Simulation summary

[r2SCAN+rVV10] C2S7Cl6 in P-1: avg. Bader charge (C) = 0.30 e, avg. Bader charge (S) = 0.04 e, avg. Bader charge (Cl) = -0.15 e
[r2SCAN+rVV10] C16H10AgF6N4O2Sb in P-1: avg. Bader charge (Ag) = 0.75 e, avg. Bader charge (Sb) = 3.39 e, avg. Bader charge (C) = 0.29 e, avg. Bader charge (O) = -1.16 e, avg. Bader charge (N) = -1.04 e, avg. Bader charge (H) = 0.21 e
[r²SCAN] Ca3Ta3WN8 in R-3m: avg. Bader charge (Ca) = 1.43 e, avg. Bader charge (Ta) = 2.43 e, avg. Bader charge (W) = 2.24 e, avg. Bader charge (N) = -1.72 e
[r²SCAN] Ba2PtAu6Zn in C2/m: avg. Bader charge (Ba) = 1.43 e, avg. Bader charge (Pt) = -0.49 e, avg. Bader charge (Au) = -0.48 e, avg. Bader charge (Zn) = 0.49 e
[r²SCAN] barium cyanamide in P3121: avg. Bader charge (Ba) = 1.58 e, avg. Bader charge (C) = 1.64 e, avg. Bader charge (N) = -1.61 e
[r²SCAN] Y2Pd4Zn3 in Cmce: avg. Bader charge (Y) = 1.74 e, avg. Bader charge (Pd) = -0.95 e, avg. Bader charge (Zn) = 0.10 e
[r²SCAN] Mg2Au3Zn4 in C2/m: avg. Bader charge (Mg) = 1.61 e, avg. Bader charge (Au) = -1.19 e, avg. Bader charge (Zn) = 0.09 e
[r2SCAN+U] Ce5Hf2O12 in C2/m: avg. Bader charge (Ce) = 2.23 e, avg. Bader charge (Hf) = 2.64 e, avg. Bader charge (O) = -1.37 e
[r²SCAN] Ca3Pt2In2 in Pbcm: avg. Bader charge (Ca) = 1.38 e, avg. Bader charge (Pt) = -1.68 e, avg. Bader charge (In) = -0.39 e
[r²SCAN] MoNiPt2 in Pmmn: avg. Bader charge (Mo) = 1.18 e, avg. Bader charge (Ni) = 0.10 e, avg. Bader charge (Pt) = -0.64 e
[r²SCAN] Nd2ScSi2 in P4/mbm: avg. Bader charge (Nd) = 1.22 e, avg. Bader charge (Sc) = 0.95 e, avg. Bader charge (Si) = -1.70 e
[r2SCAN+rVV10] Ca(H2SO4)2(HSO4)2 in P-1: avg. Bader charge (Ca) = 1.71 e, avg. Bader charge (H) = 0.67 e, avg. Bader charge (S) = 4.08 e, avg. Bader charge (O) = -1.38 e
[r2SCAN+rVV10] C10H12N4O2SZn in P-1: avg. Bader charge (Zn) = 1.26 e, avg. Bader charge (C) = 0.43 e, avg. Bader charge (O) = -1.28 e, avg. Bader charge (N) = -1.07 e, avg. Bader charge (H) = 0.13 e, avg. Bader charge (S) = -0.26 e
[r²SCAN] SrY2Ni9 in R-3m: avg. Bader charge (Sr) = 1.25 e, avg. Bader charge (Y) = 1.55 e, avg. Bader charge (Ni) = -0.48 e
[r²SCAN] Sr2NiIn2Sn4 in I4/mmm: avg. Bader charge (Sr) = 1.30 e, avg. Bader charge (Ni) = -0.42 e, avg. Bader charge (In) = -0.11 e, avg. Bader charge (Sn) = -0.49 e
[r²SCAN] Sr2Au3In4Bi in P-4m2: avg. Bader charge (Sr) = 1.44 e, avg. Bader charge (Au) = -1.18 e, avg. Bader charge (In) = 0.23 e, avg. Bader charge (Bi) = -0.27 e
[r²SCAN] SbO(AsO4) in P212121: avg. Bader charge (Sb) = 3.19 e, avg. Bader charge (As) = 2.90 e, avg. Bader charge (O) = -1.22 e
[r²SCAN] Ba2Ir3PtSn4 in P-4m2: avg. Bader charge (Ba) = 1.30 e, avg. Bader charge (Ir) = -1.24 e, avg. Bader charge (Pt) = -0.98 e, avg. Bader charge (Sn) = 0.53 e
[r²SCAN] TaNbW2B4 in Pmm2: avg. Bader charge (Ta) = 1.35 e, avg. Bader charge (Nb) = 1.25 e, avg. Bader charge (W) = 0.59 e, avg. Bader charge (B) = -0.94 e
[r²SCAN] Y5ZrZn6 in Cmmm: avg. Bader charge (Y) = 1.47 e, avg. Bader charge (Zr) = 1.02 e, avg. Bader charge (Zn) = -1.39 e
[r²SCAN] NaCaB5O9 in P21/c: avg. Bader charge (Na) = 0.90 e, avg. Bader charge (Ca) = 1.68 e, avg. Bader charge (B) = 2.43 e, avg. Bader charge (O) = -1.63 e
[r²SCAN] Zr3CuZn3 in Imm2: avg. Bader charge (Zr) = 1.19 e, avg. Bader charge (Cu) = -0.89 e, avg. Bader charge (Zn) = -0.89 e
[r²SCAN] YZr3 in Pmmn: avg. Bader charge (Y) = 1.13 e, avg. Bader charge (Zr) = -0.38 e
[r2SCAN+rVV10] Hg3Tl6SeS2 in C2/m: avg. Bader charge (Hg) = -0.10 e, avg. Bader charge (Tl) = 0.50 e, avg. Bader charge (Se) = -0.82 e, avg. Bader charge (S) = -0.93 e